When Ru2V2Y (space group I4/mmm) is calculated with r²SCAN, the nearest neighbours (V–Ru) is 2.43 Å and the nearest neighbours (Y–Ru) is 3.19 Å.